Computed values

With r²SCAN+rVV10, we obtain for Na8SnO6 [R-3] (remark: the crystal is unstable) an upper limit of the electrochemical stability window vs. Na of 1.42 V, an onset voltage of reduction relative to sodium of 0.69 V and an electrochemical window width versus sodium of 0.73 V.